First-principles data

LDA run on CdHfNAs [R-3m] (remark: doubtful: it includes the strain energy of another functional's geometry) finished: ΔH_f = -0.90 eV per atom
MS-B86bl run on Au3Ca2Sr [P4/mmm] finished: ΔH_f = -0.71 eV per atom
PET-MAD-S 1.6 (machine-learned potential) run on ordered Rb0.5K0.5F [R-3m] finished: ΔH_f = -2.93 eV per atom
HSE06 run on YCo2P2 [I4/mmm] finished: ΔH_f = -1.03 eV per atom